Task: estimate the ωB97M-V//ωB97X-D3(BJ) result for gas-phase elimination of atomic oxygen from HO2⁺ yielding OH⁺ (parent molecule: hydroperoxyl radical) (remark: not checked against measurements).
Answer: energy change on dissociation at 0 K 4.62 eV

Task: estimate the ωB97M-V//ωB97X-D3(BJ) result for the gas-phase dissociation MoH2Cl3⁺ (rearranged) → MoHCl3 + H⁺ (remark: not checked against measurements).
Answer: energy change on dissociation at 0 K 6.88 eV

Q: What does ωB97M-V//ωB97X-D3(BJ) give for the gas-phase dissociation IrOF3⁻ → IrF3 + O⁻ (remark: not checked against measurements; unsure, as CCSD(T) disagrees; a ground state's spin is unsure)?
A: The energy change on dissociation at 0 K is 6.43 eV.

Task: estimate the ωB97M-V//ωB97X-D3(BJ) result for the gas-phase dissociation SiMe2(SiMe3)⁺ → SiMe2⁺ + SiMe3 (remark: not checked against measurements).
Answer: energy change on dissociation at 0 K 4.07 eV

Task: estimate the ωB97M-V//ωB97X-D3(BJ) result for the gas-phase dissociation Pt(MeCp)Me3⁻ (rearranged) → PtMe3⁻ + MeCp (remark: not checked against measurements).
Answer: energy change on dissociation at 0 K 1.49 eV

Task: estimate the ωB97M-V//ωB97X-D3(BJ) result for the gas-phase dissociation InH2Ph⁻ → InHPh + H⁻ (remark: not checked against measurements).
Answer: energy change on dissociation at 0 K 2.96 eV

Task: estimate the ωB97M-V//ωB97X-D3(BJ) result for the gas-phase dissociation SiI(OMe)2⁻ → SiI(OMe) + OCH3⁻ (remark: not checked against measurements).
Answer: energy change on dissociation at 0 K 3.79 eV

Q: What does ωB97M-V//ωB97X-D3(BJ) give for gas-phase elimination of atomic fluorine from SnFCl3⁺ yielding SnCl3⁺ (remark: not checked against measurements)?
A: The energy change on dissociation at 0 K is 1.69 eV.

Task: estimate the ωB97M-V//ωB97X-D3(BJ) result for the gas-phase dissociation CH3CHF⁻ → CH3CH + F⁻ (parent molecule: 1-fluoroethyl radical) (remark: not checked against measurements; a ground state's spin is unsure).
Answer: energy change on dissociation at 0 K 2.00 eV

Q: What does ωB97M-V//ωB97X-D3(BJ) give for the gas-phase dissociation ZrEtCl3⁺ → ZrCl3⁺ + C2H5 (remark: not checked against measurements)?
A: The energy change on dissociation at 0 K is 1.71 eV.

Q: What does ωB97M-V//ωB97X-D3(BJ) give for the WOI + I⁺ dissociation channel of isolated WOI2⁺ (remark: not checked against measurements; includes a large, rough spin-orbit shift)?
A: The energy change on dissociation at 0 K is 5.20 eV.

Q: What does ωB97M-V//ωB97X-D3(BJ) give for the CClBr + Br⁺ dissociation channel of isolated CClBr2⁺ (remark: not checked against measurements)?
A: The energy change on dissociation at 0 K is 6.04 eV.

Q: What does ωB97M-V//ωB97X-D3(BJ) give for gas-phase elimination of atomic chlorine from RuCl(CO)⁺ yielding Ru(CO)⁺ (remark: not checked against measurements)?
A: The energy change on dissociation at 0 K is 2.52 eV.

Task: estimate the ωB97M-V//ωB97X-D3(BJ) result for the gas-phase dissociation Ge(OMe)4⁺ → Ge(OMe)3 + OCH3⁺ (rearranged) (remark: not checked against measurements).
Answer: energy change on dissociation at 0 K 1.48 eV

Task: estimate the ωB97M-V//ωB97X-D3(BJ) result for the gas-phase dissociation ReO(NMe2)⁺ → ReO + NMe2⁺ (remark: not checked against measurements; a ground state's spin is unsure; lacks the spin-orbit correction; the ion is taken intact, though it has a lower isomer).
Answer: energy change on dissociation at 0 K 5.30 eV

Task: estimate the ωB97M-V//ωB97X-D3(BJ) result for the gas-phase dissociation Y(tBu)Cl2⁻ → Y(tBu)Cl + Cl⁻ (remark: not checked against measurements).
Answer: energy change on dissociation at 0 K 2.87 eV

Q: What does ωB97M-V//ωB97X-D3(BJ) give for the reaction Cu(C2H4)⁺(g) → Cu⁺(g) + C2H4(g) (remark: not checked against measurements)?
A: The energy change on dissociation at 0 K is 2.11 eV.

Task: estimate the ωB97M-V//ωB97X-D3(BJ) result for the dissociation of Y(SH)2⁺ into Y(SH)⁺ and SH in the gas phase (remark: not checked against measurements).
Answer: energy change on dissociation at 0 K 3.73 eV

Task: estimate the ωB97M-V//ωB97X-D3(BJ) result for the gas-phase dissociation ZrCl(NMe2)⁻ → ZrCl + NMe2⁻ (remark: not checked against measurements; a ground state's spin is unsure).
Answer: energy change on dissociation at 0 K 4.42 eV

Q: What does ωB97M-V//ωB97X-D3(BJ) give for the gas-phase dissociation AlMe(OH)2⁻ → AlMe(OH)⁻ + OH (remark: not checked against measurements; the ion is at best metastable)?
A: The energy change on dissociation at 0 K is 4.30 eV.

Q: What does ωB97M-V//ωB97X-D3(BJ) give for the RuBr(CO) + Br⁺ dissociation channel of isolated RuBr2(CO)⁺ (remark: not checked against measurements; a ground state's spin is unsure)?
A: The energy change on dissociation at 0 K is 5.46 eV.

Q: What does ωB97M-V//ωB97X-D3(BJ) give for the gas-phase dissociation MoCp2Cl2⁻ (in loosely held pieces) → MoCp2Cl + Cl⁻ (remark: not checked against measurements)?
A: The energy change on dissociation at 0 K is 0.97 eV.

Task: estimate the ωB97M-V//ωB97X-D3(BJ) result for the dissociation of Rh(CO)(NO)⁺ into Rh(CO)⁺ and NO in the gas phase (remark: not checked against measurements; unsure, as CCSD(T) disagrees; the double hybrid and the other functionals disagree).
Answer: energy change on dissociation at 0 K 1.34 eV

Q: What does ωB97M-V//ωB97X-D3(BJ) give for the gas-phase dissociation GeH3(NHMe)⁺ → GeH2(NHMe)⁺ + H (remark: not checked against measurements)?
A: The energy change on dissociation at 0 K is 1.72 eV.

Q: What does ωB97M-V//ωB97X-D3(BJ) give for the gas-phase dissociation Ti(NH2)2(NMe2)⁺ → Ti(NH2)2 + NMe2⁺ (remark: not checked against measurements; unsure, as CCSD(T) disagrees; a ground state's spin is unsure; the ion is taken intact, though it has a lower isomer)?
A: The energy change on dissociation at 0 K is 6.19 eV.

Task: estimate the ωB97M-V//ωB97X-D3(BJ) result for the gas-phase dissociation Li(Me-amd)⁺ → Li + Me-amd⁺ (rearranged) (Me-amd: N,N'-dimethylacetamidinato) (remark: not checked against measurements).
Answer: energy change on dissociation at 0 K 5.46 eV

Q: What does ωB97M-V//ωB97X-D3(BJ) give for gas-phase elimination of atomic bromine from ZnHBr⁺ yielding ZnH⁺ (remark: not checked against measurements)?
A: The energy change on dissociation at 0 K is 1.38 eV.

Task: estimate the ωB97M-V//ωB97X-D3(BJ) result for the dissociation of Si(NCO)4⁺ into Si(NCO)3⁺ and NCO in the gas phase (remark: not checked against measurements).
Answer: energy change on dissociation at 0 K 1.59 eV

Task: estimate the ωB97M-V//ωB97X-D3(BJ) result for the gas-phase dissociation Ir(C5Me5)(C2H4)2⁻ → Ir(C2H4)2⁻ + C5Me5 (remark: not checked against measurements; more diffuse functions might bind the anion more; the ion is at best metastable; a dipole-bound anion wouldn't show in this basis).
Answer: energy change on dissociation at 0 K 2.41 eV

Q: What does ωB97M-V//ωB97X-D3(BJ) give for the unimolecular decomposition ScOF⁻ → O + ScF⁻ in vacuum (remark: not checked against measurements)?
A: The energy change on dissociation at 0 K is 6.88 eV.

Q: What does ωB97M-V//ωB97X-D3(BJ) give for the gas-phase dissociation YMe2(OH)⁻ → YMe2 + OH⁻ (remark: not checked against measurements)?
A: The energy change on dissociation at 0 K is 4.32 eV.

Q: What does ωB97M-V//ωB97X-D3(BJ) give for the gas-phase dissociation Sr(allyl)⁻ → Sr + allyl⁻ (remark: not checked against measurements)?
A: The energy change on dissociation at 0 K is 1.81 eV.